Compound; Space group; System; Theory; Remark; Result
cubic HfN (hafnium nitride); Fm-3m; free-standing 1.05 nm diameter [110] nanowire, 24 atoms/cell, cell formula Hf12N12; r²SCAN; magnetic here, unlike the bulk, perhaps spuriously; "mean change in bond length on relaxing from the ideal cut -1.6 %; largest distance between nuclei across the wire 9.6 Å"
the aqueous cleavage of the Si-N bond of Si(NH2)3-NH2 (a cluster model of silicon nitride) by acid hydrolysis with H3O⁺; -; 6 further explicit waters, etchant at 1 mol/L, associative path; ωB97M-V/SMD//B3LYP-D4; "this method missed its lab check; ωB97M-V's Si-N barriers are far below those from measured etch rates"; "gas-phase electronic part of the Gibbs energy barrier at 25 °C 24.5 kJ/mol; continuum solvation part of the Gibbs energy barrier at 25 °C 42.0 kJ/mol; zero-point part of the Gibbs energy barrier at 25 °C -19.7 kJ/mol; thermal enthalpy part of the Gibbs energy barrier at 25 °C 5.7 kJ/mol; entropic (-TΔS) part of the Gibbs energy barrier at 25 °C -13.7 kJ/mol"
bare Nb(110); -; ordered monolayer of the amine C4H11N (R-NH2 → RNH2*, R = butyl), 3.72 molecules per nm², 2 per cell; r2SCAN+rVV10 on rev-vdW-DF2 geometries; "this kind of calculation missed its lab check; such changes were mostly too negative"; change in work function on coating -2.50 eV
hydroxyl-covered (0001) face of alpha-Al2O3 bearing 15.3 bridged OH groups per square nanometre; -; "C atom (bonded to 2 H, O and C; one of 5 alike) of intact adsorbed Ta(OEt)5, adsorbed at an areal density of 0.73/nm²"; HSE06 ΔSCF on r2SCAN+rVV10 geometries; its lab check passed, but had no case like this; core-level C 1s binding energy (from the vacuum level of the adsorbate-free surface, calibrated to one measured line) 290.75 eV
cubic Os-Al compound OsAl; Pm-3m; zirconium diffusion via vacancies, initial configuration Zr on Os site plus V(Os), ground-state pair has Zr shifted to the Al site; optB86b-vdW on r2SCAN geometries; "not checked against measurements; an upper bound; activation energies built on it missed their lab check"; "migration barrier (in all three dimensions) 3.19 eV; top of the highest hop in which the guest moves (above the lowest guest-vacancy pair) 1.62 eV"
hexagonal gallium nitride; -; iridium substituting for gallium (Ir_Ga), charge +2, atom: Ir with 4 N at 1.93 to 1.98 Å, part of the defect; r2SCAN ΔSCF; "such values missed their lab check, which had only other elements; the frozen core may make Ir's shifts too large"; "core-level Ir 4f binding-energy shift (relative to interstitial Ir at charge +1) 2.81 eV; initial-state part of the Ir 4f shift (relative to interstitial Ir at charge +1) 3.09 eV; final-state (screening) part of the Ir 4f shift (relative to interstitial Ir at charge +1) -0.28 eV"
TiAl3; I4/mmm; S migration by the interstitial mechanism, at the highest saddle for diffusion in three dimensions, S next to 4 Al and 1 Ti, host Al displaced off the lattice sites; r²SCAN; -; "vibrational energy ħω of S in the fixed host (lowest of three modes) 23 meV; vibrational energy ħω of S in the fixed host (middle of three modes) 32 meV; vibrational energy ħω of S in the fixed host (highest of three modes) 54 meV"
reaction Zr(CH3O)(MeCp)2(CH3)* + H* → Zr(CH3O)(MeCp)2* + CH4* on Si-terminated ZrSi2(021) (axes c < a < b); -; -; r2SCAN+rVV10//rev-vdW-DF2; this method puts whole depositions too far uphill; reaction energy (each species adsorbed separately) -0.22 eV
In-Ga-Zn oxide (amorphous, 3:2:1 metal atomic ratio); -; "O atom (bonded to 2 In, 1 Ga and 1 Zn; 3.75 Å from the defect) at interstitial H (charge -1; as a hydroxyl; nearest metals In at 2.5 Å, In at 2.6 Å, Ga at 2.6 Å, In at 2.6 Å and In at 2.8 Å)"; LAK on r2SCAN geometries; "such values missed their lab check; a learned potential made the glass; it may ionize in a larger cell; metals trap two of the electrons, and in HSE06 such forms are almost never as stable as charge +1; the sign means little, as η is near 1"; quadrupole coupling C_Q of ¹⁷O -2.02 MHz
gaseous Si(NH3); -; name: amminesilicon; binary-encounter-Bethe (BEB) theory on G0W0 levels//ωB97X-D3(BJ); not checked against measurements; electron energy at the peak of the ionization cross section 50 eV
cubic magnesium zinc selenide (MgZn3Se4); P-43m; tin substituting for magnesium (Sn_Mg), ordered phase of the alloy; DD-RSH-CAM; -; emission width at 300 K (hole capture at charge +1) 0.43 eV
amorphous GaZnO_x (Ga/Zn = 1/5); -; "O atom (neighbours Ga at 1.84 Å (which has 4 O), Zn at 1.90 Å (3 O), Zn at 1.95 Å (4 O); 2.86 Å from the defect) at an O vacancy (charge 0; the missing O was bonded to 4 Zn; nearest metals Zn at 1.6 Å, Zn at 1.7 Å, Zn at 1.7 Å, Zn at 2.0 Å and Zn at 3.1 Å)"; r²SCAN; "not checked against measurements; a learned potential made the glass; with the core hole its sign may differ"; "initial-state O 1s binding-energy shift (relative to its element's mean in the defect-free film) -0.10 eV; initial-state O 1s binding-energy shift (relative to the same atom without the defect) 0.15 eV"
wurtzite AlN; P63mc; Li on Al's site next to S on N's site, charge +1, spin 1, about Cs symmetry, nucleus: Li with 4 N at 1.87 to 2.34 Å, 1 S at 2.27 Å and 1 Al at 2.55 Å, part of the defect, 2.1 Å from the atom with the most spin; HSE06; -; "principal ⁷Li hyperfine value (smallest in size) 6.67 MHz; principal ⁷Li hyperfine value (middle in size) 9.37 MHz; principal ⁷Li hyperfine value (largest in size) 14.1 MHz"
ZrO2 in the tetragonal P42/nmc structure with Y replacing 6.25% of the cations and Cl replacing 3.12% of the anions; -; unstressed, disorder represented by a single Zr30Y2O62Cl2 quasirandom cell; r2SCAN+rVV10; the tetragonal cell is distorted, and is tetragonal only on average; "density 5.914 g/cm³; effective polar phonon frequency 178 cm-1"
cleavage of the Si–O bond by aqueous OH⁻ in the Si(OH)2F-OSiH3 cluster model of SiO2; -; 6 extra explicit H2O, [etchant] = 1 M, associative alternative to the lowest pathway found; LC-ωPBE-D3(BJ)/SMD//B3LYP-D4; this method missed its lab check; Gibbs energy barrier at 25 °C (largest rise from the reactants or any minimum reached first) 60.3 kJ/mol
hexagonal WC (tungsten carbide); P-6m2; WC-type phase, compressed in the [0001] direction under uniaxial stress conditions; r²SCAN; -; "volume change (at 12% compressive strain) -6.8 %; volume change (at 14% compressive strain) -7.7 %; volume change (at 16% compressive strain) -8.3 %; volume change (at 18% compressive strain) -8.0 %; volume change (at 19% compressive strain) -7.0 %; volume change (at 20% compressive strain) -5.7 %"
monoclinic ZrO2; P21/c; Li on Zr's site, charge -2, spin 1/2, about C1 symmetry, nucleus: Zr with 7 O at 2.05 to 2.25 Å, 2.23 Å from the atom with the most spin; HSE06; this charge is never the stable one; "quadrupole coupling eQVzz/h of ⁹¹Zr -26.4 MHz; field-gradient asymmetry η 0.16; net spin on the atom (in its Voronoi cell) -0.013 electrons; net s spin on the atom (in its PAW sphere) -0.003 electrons; net p spin on the atom (in its PAW sphere) -0.001 electrons; net d spin on the atom (in its PAW sphere) -0.010 electrons"
threefold-coordinated Si atom with one dangling bond and three C neighbours, near the interface between SiO2 and 4H-SiC(11-20); -; 0.8 Å into the 4H-SiC from interface 2, total charge -1, reaction: Si-H → H in one of that atom's back bonds; HSE06; "one path at one site in one model; this method missed its lab check"; "energy of the transition state relative to the neutral passivated site alone and an electron at the conduction edge of 4H-SiC 3.70 eV; energy of the final state relative to the neutral passivated site alone and an electron at the conduction edge of 4H-SiC 3.47 eV"
amorphous InZnO_x (In/Zn = 1/1); -; "In atom (bonded to 6 O; 3.56 Å from the defect) at an O vacancy holding two H (charge +2; as one H on metal and a hydroxyl; the missing O was bonded to 3 In and 1 Zn; nearest metals Zn at 1.8 Å, In at 2.2 Å, In at 2.3 Å, In at 2.8 Å and In at 3.0 Å)"; LAK on r2SCAN geometries; "such values missed their lab check, which had only other elements; a learned potential made the glass"; quadrupole coupling C_Q of ¹¹⁵In 233 MHz
aqueous SiH2(GeH3)-GeH3 + HF reaction (Si–Ge cleavage, SiGe cluster model); -; no further explicit solvent waters, etchant at 1 M, direct pathway, no adduct; PBE0-D3(BJ)/SMD//B3LYP-D4; this method missed its lab check; "Gibbs energy of the reactant complex relative to the separated reactants (25 °C) 19.1 kJ/mol; Gibbs energy of the transition state relative to the separated reactants (Si-F forms, Si-Ge breaks and H transfer, 25 °C) 186.6 kJ/mol; Gibbs energy of the product complex relative to the separated reactants (25 °C) -53.7 kJ/mol"
In-Ga-Zn oxide (amorphous, 2:1:3 metal atomic ratio); -; "In atom (bonded to 5 O; 2.51 Å from the defect) (the lower in coupling of 2 such) at interstitial H (charge -1; as H on metal; nearest metals In at 1.9 Å, In at 2.5 Å, In at 2.5 Å, Zn at 2.5 Å and Ga at 2.7 Å)"; r²SCAN; "such values missed their lab check, which had only other elements; a learned potential made the glass; usually not the lowest form at this charge; the sign means little, as η is near 1"; "quadrupole coupling C_Q of ¹¹⁵In -103 MHz; field-gradient asymmetry η 0.90"
amorphous InZnO_x (In/Zn = 1/3); -; "O atom (bonded to 1 In and 3 Zn; 3.81 Å from the defect) at an O vacancy holding two H (charge +2; as one H on metal and a hydroxyl; the missing O was bonded to 3 In and 1 Zn; nearest metals Zn at 1.7 Å, In at 2.0 Å, In at 2.6 Å, In at 3.0 Å and In at 3.6 Å)"; LAK on r2SCAN geometries; "such values missed their lab check; a learned potential made the glass; the sign means little, as η is near 1"; quadrupole coupling C_Q of ¹⁷O -1.49 MHz
reaction Al(CH3)3(g) + RuO4(g) → RuAl(s) + 3 CO(g) + 9/2 H2(g) + 1/2 O2(g); -; -; ωB97M-V with measured sublimation enthalpies and rev-vdW-DF2's formation energy of the solid; this method missed its lab check; reaction enthalpy at 298 K -3.49 eV
reaction Al(CH3)2Cl* → Al(CH3)Cl* + CH3* on Al/Ni-terminated NiAl(110) precovered with 3.0 Me-amd per nm²; -; 1.64 nm² cell, Me-amd: N,N'-dimethylacetamidinate; harmonic transition-state theory on r2SCAN+rVV10//rev-vdW-DF2; "the same calculation in rev-vdW-DF2 missed its lab check on clean surfaces' barriers; may be too fast, as any rise to the separated fragments isn't counted"; "log10 of the forward rate constant in s⁻¹ (200 °C) 6.2; log10 of the forward rate constant in s⁻¹ (300 °C) 6.9; log10 of the forward rate constant in s⁻¹ (400 °C) 7.4"